Simulation summary

Q: What does r²SCANh give for Hg<sub>2</sub>Zn<sub>5</sub>Cd<sub>3</sub>S<sub>2</sub>Te<sub>8</sub> (P1) (remark: doubtful: it includes the strain energy of another functional's geometry)?
A: The mixing energy relative to HgZn<sub>4</sub>STe<sub>4</sub> and HgCd<sub>4</sub>STe<sub>4</sub> in the I-4 structure is 3.739 meV atom⁻¹.

Q: What does HSE06 give for Cd<sub>2</sub>Si<sub>2</sub>P<sub>3</sub>As (C2)?
A: The lattice parameter along the a axis is 12.00 Å, the unit-cell edge length b is 5.727 Å, the c-axis length is 5.767 Å, the density ρ is 4.264 g/cm³, the average nearest-neighbor distance is 2.342 Å and the lattice parameter β (conventional cell) is 118.1 °.